First-principles data

hexagonal Ti₃GaN₂ (P6₃/mmc) / GGA-PBEsol (remark: without LO-TO splitting) / top zone-centre optical mode 589 1/cm
monoclinic Y₂CoFeCSi₂ (Cm) / DFT-LDA / DOS within ~0.2 eV of EF 0.523 states/eV per atom
orthorhombic KTlAu₂I₄ (I222) / HSE06 hybrid DFT / calculated energy band gap 3.53 eV
tetragonal Ir₄Ag₃ (I4/mmm) / GGA-PBEsol / DOS within ~0.2 eV of EF 0.691 states/eV per atom
Li2PbGeSe4 (I-42m) / evGW@r²SCAN / calculated energy band gap 2.08 eV
Cu2CdSiSe2Te2 (C2) / HSE06 hybrid DFT / average volume per atom 25.3 A^3/atom
rhombohedral Pb₇SSe₅Te (R3m), uniaxially strained by +3% along [0001] / r2SCAN meta-GGA / energy difference ΔE with respect to the unstrained lattice 4.097 meV/atom / uniaxial stress (tension positive) 1.514 GPa
orthorhombic MgGa₂Te₄ (Aem2) / BLYP+D3(BJ) (remark: doubtful: it includes the strain energy of another functional's geometry) / total-energy difference E − E(ordered I-42m) -3.104 meV/atom
rhombohedral RbOsF₆ (R-3m) / PET-OMat-S (machine-learned potential) / average volume per atom 18.0 A^3/atom
tetragonal Co₄Cu₃ (I4/mmm) / GGA-PBEsol / total magnetic moment per atom 0.87 μ_B/atom
hexagonal TiAuAl (P6₃/mmc), biaxial ε∥ = +1.5%, (10-10) plane / r2SCAN meta-GGA / DOS within ~0.2 eV of EF 0.888 states/eV per atom / energy difference ΔE with respect to the unstrained lattice 5.284 meV/atom / mean in-plane stress σ∥ (positive = tensile) 3.397 GPa
cubic NaLi₃Nb₄O₁₂ (Im-3m) / HSE06 hybrid DFT / ΔHf -2.57 eV/atom
monoclinic Fe₃CoPd₄ (C2/m) / EAM (force field) / average volume per atom 13.3 A^3/atom
hexagonal CrIr₃ (P6₃/mmc) / r2SCAN meta-GGA / total magnetic moment per atom 0.24 μ_B/atom
tetragonal TiAlTa₂O₈ (I-4) / GGA-PBEsol / ΔHf -2.92 eV/atom
monoclinic CrPd₃Au (C2/c), non-spin-polarized / GGA-PBEsol / DOS within ~0.2 eV of EF 1.037 states/eV per atom / energy difference ΔE relative to the ferromagnetically initialised solution 442.7 meV per Cr atom